Calculated properties

According to RPBE on r2SCAN geometries, the recoil ejection of SiF2 from the surface of initially clean asymmetric-dimer Si(100)-p(2×2) with F added to a coverage of 8.5 × 10¹⁴ atoms/cm² (T = 0 K, supercell area 1.18 nm², outward normal recoil of the whole SiF<sub>2</sub> species, with its Si atom 1.49 Å deeper than the topmost atom and 2 Si–Si bonds to the surface) (remark: the same calculation in r2SCAN missed its lab check on differences between elements' cohesive energies) has a neutral SiF<sub>2</sub> removal energy at frozen geometry of 2.55 eV.
According to optB88-vdW//rev-vdW-DF2, the reaction SiClI2* → SiClI* + I* on Si-terminated Mo3Si(110) (remark: not checked against measurements) has a reaction energy relative to isolated adsorbed species, without coadsorbate interactions of 0.10 eV.
At the RPBE//rev-vdW-DF2 level, the reaction iPr-amd* + O* → CH3CH(CH2)NC(CH3)NCH(CH3)CH3* + OH* on Co(0001) (iPr-amd: N,N'-diisopropylacetamidinate) shows a barrier height from the separately adsorbed reactants of 1.95 eV.
According to DFT (r2SCAN), an O atom (bonded to 1 In and 3 Ga; 3.44 Å from the defect) at interstitial H (charge -1; as a hydroxyl; nearest metals Ga at 2.3 Å, Ga at 2.4 Å, Ga at 2.7 Å, Zn at 2.7 Å and Zn at 2.7 Å) in amorphous InGaZnO4 (remark: not checked against measurements; a learned potential made the glass; the structure isn't a minimum in HSE06; it may ionize in a larger cell; metals trap two of the electrons, and in HSE06 such forms are almost never as stable as charge +1; includes a lasting rearrangement of the glass; without the cell's charged background, about 0.2 eV higher per unit of positive charge; with the core hole its sign may differ) has an initial-state oxygen 1s core-electron binding energy minus its mean value in the film without defects of 0.44 eV and a defect-induced initial-state shift in the O 1s binding energy of the same atom of -0.01 eV.
At the B2GP-PLYP-D3(BJ)//ωB97X-D3(BJ) level, the gas-phase electron-impact dissociative ionization e + MoBr2(CO)4 → MoBr(CO)4⁺ + Br + 2e (remark: not checked against measurements; a ground state's spin is unsure) shows a thermochemical reaction threshold ΔE(0 K) of 10.41 eV.
According to rev-vdW-DF2, the band of the umbrella of SiH3 bonded to O (one mode per cell) at the reacting site before the step O-H* + O-SiH3* → (O)2SiH2* + H2 (earlier: SiH3(NiPr2) binds at O-H and loses NiPr2 as HNiPr2) on amorphous SiO2 with 4.1 OH per nm² (1.5 nm² cell) (remark: such values missed their lab check in r2SCAN+rVV10; one small patch, and a learned potential made the glass) has a harmonic normal-mode frequency of 929 1/cm.
At the RPBE//rev-vdW-DF2 level, the reaction Mo(CH2CHCH2)(Cp)* → Mo(Cp)* + CH2CHCH2* on Mo(110) shows an E<sub>TS</sub> − E<sub>IS</sub>, with the adsorbed reactant as initial state of 0.45 eV.
At the PBEsol ΔSCF on r2SCAN+rVV10 geometries level, a C atom (bonded to H and 2 C, and to Ru of the surface; one of 2 alike) of intact adsorbed pyrrole on bare, unpassivated (110) RuAl (θ = 1.00 nm⁻²) (remark: not checked against measurements) shows a core-level C 1s binding-energy shift (relative to C bonded to H and 2 C in gaseous pyrrole, after adding the adsorbate-free surface's work function) of -0.93 eV.
At the rev-vdW-DF2 level, substitutional Cl at a lattice site 3.9 Å below the stepped Ru(10-15) surface shows a Cl height above the topmost atoms of the clean surface of -4.38 Å, a Cl displacement from the ideal lattice site of 0.52 Å, a distance between Cl and the closest Ru atom of 2.32 Å, a Bader charge on Cl of -0.42 e and a maximum atomic displacement d<sub>max</sub> in the host of 0.09 Å.
According to DFT (r2SCAN), an excess hydrogen atom in a-WN (in one cell, at the highest saddle of the easiest endless path, with nearby atoms N 1.27, N 1.33, W 2.01, W 2.25, W 2.52 Å away) (remark: a learned potential made the glass) has an imaginary vibrational frequency of H in the fixed host (lowest of three modes) of 1208 cm⁻¹, a vibrational wavenumber of H in the frozen host (intermediate of three modes) of 1000 1/cm and a vibrational frequency ν<sub>max</sub> of H (highest of 3 modes, fixed host) of 1388 1/cm.
According to DFT (r2SCAN), an O atom (bonded to 1 In, 1 Ga and 1 Zn; 3.37 Å from the defect) at an O vacancy (charge +2; the missing O was bonded to 2 In, 1 Ga and 1 Zn; nearest metals In at 2.4 Å, In at 2.5 Å, Zn at 2.6 Å, Ga at 2.8 Å and Zn at 2.9 Å) in non-crystalline In–Ga–Zn oxide with [In]:[Ga]:[Zn] = 2:1:3 (remark: such values missed their lab check; a learned potential made the glass) has a ¹⁷O quadrupole coupling constant (C_Q) of 4.51 MHz and a η (EFG) of 0.42.
At the DFT-PBEsol level, the band of the rock of NH2 bonded to Ga (mixed with the rock of NH3 bonded to Ga; wag of NH2 bonded to Ga; the highest in wavenumber of 3 such; one mode per cell) on GaN(0001) with three NH<sub>2</sub> and one NH<sub>3</sub> per four surface Ga atoms (one adsorbate on each) (1.0 nm² surface cell) (remark: the slab has an unscreened polarization field) shows a harmonic normal-mode frequency of 925 1/cm.
At the HSE06 ΔSCF on r2SCAN+rVV10 geometries level, a surface In atom (bonded to 3 P, and to F of the adsorbate; 0.3 Å below the adsorbate-free surface's top heavy atom) beside reacted F2 (split into F (on P) and F (on In)) on bare, unpassivated (110) InP (θ = 0.68 nm⁻²) (remark: its lab check passed, but had no case like this; its calibration, in a metal, may not carry over; other products may be lower) shows a binding energy E<sub>b</sub> of the indium 3d5/2 level with respect to the vacuum level of the surface without adsorbates (calibrated to one measured line) of 449.00 eV.
At the HSE06-D3(BJ)//r2SCAN+rVV10 level, the etch step HBr(g) → Br (on 1 In) + H (on 1 As) (HBr splitting its H-Br bond, starting over In and As) on unpassivated InAs(110) surface (1.57 nm² supercell) (remark: not checked against measurements) shows an E<sub>ads</sub> before reaction (negative = bound) of -0.45 eV and an E(product) − E(separated reactants) of -1.51 eV.
At the DFT-PBEsol level, wurtzite Al<sub>0.67</sub>Sc<sub>0.33</sub>N doped with Be on 12.5% of cation sites and charge-compensated by vacancies on 4.17% of the N sites (zero stress, one Al<sub>26</sub>Sc<sub>16</sub>Be<sub>6</sub>N<sub>46</sub> special quasirandom structure (SQS), single-domain) (remark: the same calculation in r2SCAN+rVV10 missed its lab check) shows a d<sub>33</sub> of 40.4 pm/V, a d<sub>31</sub> of -13.7 pm/V, a d<sub>15</sub> of -1.7 pm/V and a clamped-film piezoelectric coefficient d33,f along c of 19.43 pm/V.
According to RPBE on r2SCAN geometries, Sc replacing W at the peak of the γ-surface path for a 1/2[1-11] displacement on (110) in tungsten (W) in Im-3m, cubic (remark: not checked against measurements) has a segregation energy at the site closest to the fault plane (negative = bound) of -0.232 eV.